Calculations on hexagonal Re$_6$WC$_3$N (P6$_3$mc, no. 186) with r2SCAN meta-GGA yield a shear modulus of elasticity of 260 GPa and a Young's modulus E of 647 GPa.
Calculations on Cs8MnGa7O16(OH)4 (P1) with HSE06 hybrid DFT yield a calculated bandgap of 1.6 eV.